{"compound": "low-density amorphous InGaZnO₄ (5.24 g/cm³)", "system": "In atom (neighbours O at 2.11, 2.14, 2.16, 2.17, 2.25 and 2.30 Å; nearest metal Zn at 3.06 Å; 2.96 Å from the defect) at interstitial H (charge 0; as H on metal; nearest metals Zn at 1.8 Å, In at 2.7 Å, In at 3.0 Å, Zn at 3.4 Å and Zn at 3.5 Å)", "method": "r²SCAN", "remark": "a learned potential made the glass; this form is never the stable one in HSE06", "atomic s spin population ρ_s in the PAW sphere [electrons]": -0.001, "n_p↑ − n_p↓ within the atomic PAW sphere [electrons]": -0.002, "on-site d spin population (PAW sphere) [electrons]": -0.001}
{"compound": "amorphous In-Ga-Zn oxide (In:Ga:Zn = 2:1:2)", "system": "In atom (neighbours O at 2.09, 2.10, 2.12, 2.16 and 2.20 Å; nearest metal Zn at 3.01 Å; 4.8 Å from the defect) at an O vacancy (charge +1; the missing O was bonded to 2 Ga and 1 Zn; nearest metals Ga at 1.6 Å, Ga at 1.9 Å, Zn at 2.1 Å, Zn at 3.0 Å and In at 3.2 Å)", "method": "LAK on r2SCAN geometries", "remark": "a learned potential made the glass; this form is never the stable one in HSE06", "atomic s spin population ρ_s in the PAW sphere [electrons]": 0.002, "n_p↑ − n_p↓ within the atomic PAW sphere [electrons]": 0.002, "on-site d spin population (PAW sphere) [electrons]": 0.001}
{"compound": "amorphous indium zinc oxide with an atomic In:Zn ratio of 1:5", "system": "O atom (neighbours Zn at 1.99 Å (which has 3 O), Zn at 2.12 Å (5 O), Zn at 2.15 Å (4 O), Zn at 2.21 Å (4 O), In at 2.25 Å (6 O); 2.54 Å from the defect) at an O vacancy (charge +1; the missing O was bonded to 4 Zn; nearest metals Zn at 1.8 Å, Zn at 1.9 Å, Zn at 2.0 Å, Zn at 2.5 Å and Zn at 3.2 Å)", "method": "LAK on r2SCAN geometries", "remark": "a learned potential made the glass; this form is never the stable one in HSE06", "atomic s spin population ρ_s in the PAW sphere [electrons]": 0.003, "n_p↑ − n_p↓ within the atomic PAW sphere [electrons]": 0.039}
{"compound": "non-crystalline In–Ga–Zn oxide with [In]:[Ga]:[Zn] = 1:4:1", "system": "Ga atom (neighbours O at 1.83, 1.86, 1.88 and 1.90 Å; nearest metal Zn at 2.84 Å; 4.01 Å from the defect) at an O vacancy (charge +1; the missing O was bonded to 3 Ga; nearest metals Ga at 1.6 Å, Ga at 1.8 Å, Ga at 2.4 Å, Ga at 3.6 Å and Ga at 3.7 Å)", "method": "LAK on r2SCAN geometries", "remark": "a learned potential made the glass; this form is never the stable one in HSE06", "atomic s spin population ρ_s in the PAW sphere [electrons]": 0.003, "n_p↑ − n_p↓ within the atomic PAW sphere [electrons]": 0.005, "on-site d spin population (PAW sphere) [electrons]": 0.002}